Simulation summary

[optB88-vdW//r2SCAN+rVV10] hydroxylated monoclinic HfO2(-111) surface with 2.3 terminal and 2.3 bridging OH groups per nm², reaction O-H* + MoO2Cl2 → O-MoO2Cl* + HCl at a full inhibitor layer of (dimethylamino)trimethylsilane (bound by SiMe3(NMe2) + H* → SiC3H9* + C2H7N; 3.1 per nm²), surface cell area 1.31 nm² (remark: not checked against measurements): reaction energy (from the separated reactants to the separated products) = 1.43 eV
[r2SCAN+rVV10] methylated amorphous SiO2 with 2.8 × 10¹⁴ Si-CH3/cm² and 1.4 × 10¹⁴ OH/cm² (SiOCH model), reaction O-H* + Mn(EtCp)2 → O-Mn(EtCp)* + EtCpH (Mn(EtCp)2 = bis(ethylcyclopentadienyl)manganese), surface cell area 1.45 nm² (remark: not checked against measurements; one patch of a glass that a learned potential made; the gas's spin state is unsure; the slab may have a lower form): reaction energy (from the separated reactants to the adsorbed products) = -1.29 eV, reaction energy (from the separated reactants to the separated products) = -0.40 eV, reaction energy (from the separated reactants to the separated products, with the surface annealed) = -0.57 eV
[rev-vdW-DF2//r2SCAN+rVV10] bare Ru(0001), reaction Ru(tmm)(CO)3 → Ru(tmm)(CO)2* + CO* (Ru(tmm)(CO)3 = tricarbonyl(trimethylenemethane)ruthenium) at a full inhibitor layer of (dimethylamino)dimethyl(octyl)silane (bound by SiMe2(nOct)(NMe2) → SiC12H28N* + ½ H2; 1.9 per nm²), less one molecule per cell,, 1.57 nm² cell (remark: not checked against measurements; the reference layer relaxed to a lower form): reaction energy (from the separated reactants to the adsorbed products) = -2.94 eV
[r2SCAN+rVV10] bare Cu(110), reaction MoCl5 → MoCl4* + Cl* at a full inhibitor layer of butanethiol (bound by BuSH → C4H9S* + ½ H2; 5.6 per nm²), less one molecule per cell,, 1.08 nm² cell (remark: not checked against measurements; the inhibitors move aside, over an unknown barrier): reaction energy (from the separated reactants to the adsorbed products) = -3.57 eV
[optB88-vdW//r2SCAN+rVV10] clean TiN(100) surface, reaction C5H9O2* + H2 → tBuCOOH + H* at a full inhibitor layer of pivalic acid (bound by tBuCOOH → C5H9O2* + ½ H2; 3.9 per nm²), surface cell area 1.78 nm² (remark: r2SCAN+rVV10 missed its lab check on layers' densities and losses; the reference surface relaxed to a lower form): reaction energy (from the separated reactants to the adsorbed products) = 1.69 eV, reaction energy (from the separated reactants to the separated products) = 2.30 eV, desorption energy of the gaseous product = 0.60 eV
[rev-vdW-DF2//r2SCAN+rVV10] clean tungsten (110) surface, reaction MoO2(acac)2 → MoO(acac)2* + O* (MoO2(acac)2 = bis(acetylacetonato)dioxomolybdenum) at a full inhibitor layer of acetic acid (bound by AcOH → C2H3O2* + ½ H2; 7.4 per nm²), less one molecule per cell,, surface cell area 1.48 nm² (remark: not checked against measurements; the inhibitors move aside, over an unknown barrier): reaction energy (from the separated reactants to the adsorbed products) = -0.76 eV
[optB88-vdW//r2SCAN+rVV10] Si(100)-(2×1), with one OH and one H on each dimer, and every OH on the same side of the row, reaction Si-H* + Ru(dmbd)(CO)3 → Si-Ru(CO)3(dmbd·H)* (Ru(dmbd)(CO)3 = tricarbonyl(2,3-dimethylbutadiene)ruthenium), 1.18 nm² cell (remark: not checked against measurements): reaction energy (from the separated reactants to the adsorbed products) = -0.51 eV
[optB88-vdW//r2SCAN+rVV10] clean molybdenum (110) surface, reaction [C8H17O3P]H* + MoO2Cl2 → [C8H17O3P]MoOCl2(OH)* at a full inhibitor layer of octylphosphonic acid (bound by OctPO3H2 → PC8H18O3* + ½ H2; 5.9 per nm²), less one molecule per cell,, surface cell area 1.54 nm² (remark: not checked against measurements; other bonds change too; the reference layer relaxed to a lower form): reaction energy (from the separated reactants to the adsorbed products) = -0.45 eV
[r2SCAN+rVV10] amorphous Al2O3 with 7.2 OH/nm², reaction O-H* + Ru(acac)3 → O-Ru(acac)2* + Hacac (Ru(acac)3 = tris(acetylacetonato)ruthenium), surface cell area 2.22 nm² (remark: not checked against measurements; one patch of a glass that a learned potential made; other bonds change too; the product isn't quite the equation's; the slab has a lower form): reaction energy (from the separated reactants to the separated products) = 0.67 eV